{"formula": "lanthanum palladium antimonide (La₆PdSb₂)", "sg": "No. 189", "xc": "r2SCAN+rVV10", "shortest La–Pd bond length [Å]": 3.02, "shortest La–Sb bond length [Å]": 3.37}
{"formula": "La₃RhPd₂InSn₂", "sg": "No. 38", "xc": "r2SCAN meta-GGA", "shortest Rh–Sn bond length [Å]": 2.78, "shortest Rh–In bond length [Å]": 2.88, "shortest Pd–Sn bond length [Å]": 2.93, "shortest La–Rh bond length [Å]": 3.01, "shortest La–Pd bond length [Å]": 3.13}
{"formula": "GaSAt", "sg": "P21/c", "xc": "r2SCAN+rVV10", "shortest Ga–S bond length [Å]": 2.32, "shortest Ga–At bond length [Å]": 2.61}
{"formula": "TlNp2F8", "sg": "C2/m", "xc": "r2SCAN+U", "shortest Np–F bond length [Å]": 2.32, "shortest Tl–F bond length [Å]": 2.90}
{"formula": "Cs2CaZnBi2", "sg": "Ibam", "xc": "r2SCAN+rVV10", "shortest Zn–Bi bond length [Å]": 2.90, "shortest Ca–Bi bond length [Å]": 3.17, "shortest Cs–Bi bond length [Å]": 3.70}
{"formula": "Ca₄Se₃Cl₂", "sg": "No. 12", "xc": "r2SCAN+rVV10", "shortest Ca–Cl bond length [Å]": 2.79, "shortest Ca–Se bond length [Å]": 2.86}
{"formula": "thallium chromium fluoride (Tl₂CrF₅)", "sg": "No. 123", "xc": "r2SCAN+U", "shortest Cr–F bond length [Å]": 1.90, "shortest Tl–F bond length [Å]": 2.95}
{"formula": "Ba₄Fe₂S₄I₅", "sg": "No. 87", "xc": "r2SCAN+rVV10", "shortest Fe–S bond length [Å]": 2.26, "shortest Ba–S bond length [Å]": 3.20, "shortest Ba–I bond length [Å]": 3.54}
{"formula": "Cs₃AuHCl", "sg": "No. 11", "xc": "r2SCAN+rVV10", "shortest Cs–H bond length [Å]": 3.01, "shortest Cs–Cl bond length [Å]": 3.44, "shortest Cs–Au bond length [Å]": 3.63}
{"formula": "LaPd4In2Ga", "sg": "R-3m", "xc": "r2SCAN meta-GGA", "shortest Pd–Ga bond length [Å]": 2.55, "shortest Pd–In bond length [Å]": 2.65, "shortest La–Pd bond length [Å]": 3.21}
{"formula": "(NH4)2VF5", "sg": "Pnma", "xc": "r2SCAN+U+rVV10", "shortest N–H bond length [Å]": 1.02, "shortest H–F bond length [Å]": 1.76, "shortest V–F bond length [Å]": 1.91}
{"formula": "La₂Y₃Ru₂ intermetallic", "sg": "No. 12", "xc": "r2SCAN meta-GGA", "shortest La–Ru bond length [Å]": 2.70, "shortest Y–Ru bond length [Å]": 2.86}